{"compound": "one Au atom on free-standing monolayer 1H-MoTe2 with two Te vacancies, one in each face and as close as they can be", "method": "rev-vdW-DF2 on r²SCAN+rVV10 geometries", "remark": "not checked against measurements; leaving the opening costs more; at its deepest site the atom has taken the place of one Mo, which it pushed off", "permeation barrier across the sheet, referenced to the lowest-energy site [eV]": 0.72}
{"compound": "one C atom on a free-standing graphene sheet bearing a Stone–Wales defect", "method": "rev-vdW-DF2 on r²SCAN+rVV10 geometries", "remark": "r2SCAN+rVV10 missed the one such barrier measured; bonds of the sheet break open; only between two bound sites, not for getting free; leaving the opening costs more; changing places with one of the sheet's atoms may be far easier; partly strain, at r2SCAN+rVV10's lattice constant", "penetration barrier relative to the lowest-energy binding site [eV]": 2.89}